r2SCAN meta-GGA predicts that a (022̄1)-oriented Pt₂Ga₂Al surface [P3m1] has a γ_surf of 1.18 J/m2.
r2SCAN meta-GGA predicts that a (100)-oriented perovskite lanthanum lutetium oxide surface has a γ_surf of 1.18 J/m2.
r2SCAN meta-GGA predicts that a (221)-oriented TaVTc₂ surface [Fm3̄m] has a γ_surf of 3.37 J/m2.
r²SCAN+rVV10 gives the (101) surface of (C₂H₆)(CH₄)(HCl)₂(PCl₂F) [P1̄] a γ_surf of 0.08 J/m2.
r²SCAN+rVV10 gives the (11-20) surface of KSnSb [P63mc] a γ_surf of 0.55 J/m2.
r2SCAN meta-GGA predicts that the (001) surface of Ag3Au3In [Cm] has a γ_surf of 0.93 J/m2.
r²SCAN+rVV10 predicts that a (101̄)-oriented ordered BiBr₂.₅Cl₀.₅ surface [Pm] has a γ_surf of 0.18 J/m2.
r2SCAN meta-GGA gives the (20-1) surface of Cs4Al2O4(O2) [P2/m] a γ_surf of 0.54 J/m2.
GGA-PBEsol gives a (310)-oriented Y₂MnO₅ surface [C2/m] a γ_surf of 1.33 J/m2.
r2SCAN meta-GGA gives a (011̄2)-oriented LuPt₂Ga₂ surface [P3̄m1] a γ_surf of 1.20 J/m2.
r2SCAN meta-GGA predicts that a (100)-oriented RuAsTe surface [P2₁/c] has a γ_surf of 0.87 J/m2.
r²SCAN+rVV10 gives the (211) surface of (SF₃)(BF₄) (trifluorosulfonium tetrafluoroborate) [I4̄2m] a γ_surf of 0.06 J/m2.
r2SCAN meta-GGA predicts that a (0001)-oriented Li₅Ag₄Sb₃ surface [P31m] has a γ_surf of 0.48 J/m2.
r²SCAN+rVV10 gives the (01-11) surface of MgZn2As2 [P-3m1] a γ_surf of 0.81 J/m2.
r2SCAN meta-GGA gives the (101) surface of HfTa6TeO20 [P-4m2] (remark: may be polar) a γ_surf of 1.26 J/m2.
r²SCAN+rVV10 gives the (001) surface of HgGeS [P21/m] a γ_surf of 0.28 J/m2.
r²SCAN+U predicts that the (121) surface of CaMn4O5 [I-4] (remark: may be polar) has a γ_surf of 1.28 J/m2.
r2SCAN meta-GGA gives a (110)-oriented CuBe₂BS₄ surface [Pmn2₁] a γ_surf of 0.55 J/m2.
r2SCAN meta-GGA predicts that the (02-21) surface of LaAgTi2O6 [R3] has a γ_surf of 0.97 J/m2.
r2SCAN meta-GGA predicts that a (100)-oriented Mg₅Ag₂Sb₄ surface [P4̄2m] has a γ_surf of 0.60 J/m2.
r²SCAN+rVV10 gives a (101)-oriented MgGa₂SiAs₄ surface [P222₁] a γ_surf of 0.81 J/m2.
r2SCAN meta-GGA gives the (0001) surface of BaAl₂O₄ (barium aluminate) [P3̄1m] a γ_surf of 0.87 J/m2.
r²SCAN+rVV10 gives the (111) surface of AlSb (aluminum antimonide) [Cm] a γ_surf of 0.59 J/m2.
r2SCAN meta-GGA gives a (111)-oriented Ca₃YPd₄ surface [Im3̄m] a γ_surf of 0.97 J/m2.
r2SCAN meta-GGA gives the (001) surface of LiMgMn2GeAs [P4mm] a γ_surf of 0.58 J/m2.
r²SCAN+rVV10 gives the (110) surface of Ga2Te3 [I-42d] a γ_surf of 0.51 J/m2.
r2SCAN meta-GGA gives a (112̄1)-oriented Ti₆Si₂B surface [P6̄2m] a γ_surf of 2.35 J/m2.
r2SCAN meta-GGA gives a (100)-oriented orthorhombic scandium molybdate surface a γ_surf of 0.37 J/m2.
r2SCAN meta-GGA gives a (022̄1)-oriented SrGe₄O₉ surface [P321] a γ_surf of 1.12 J/m2.
r2SCAN meta-GGA predicts that a (202̄1)-oriented Rh₆Sn₅Bi surface [P31m] has a γ_surf of 1.36 J/m2.
r²SCAN+rVV10 predicts that the (102) surface of KMg2SbP [P4/nmm] has a γ_surf of 0.56 J/m2.
r2SCAN meta-GGA gives a (101)-oriented ZnAu₂SiTe₄ surface [I4̄] a γ_surf of 0.18 J/m2.